crystal  space group  system  method  calculated lowest direct bandgap [eV]
Cu2GeS2Te  Imm2, no. 44  uniaxially strained by -1% along [010]  HSE12s  1.484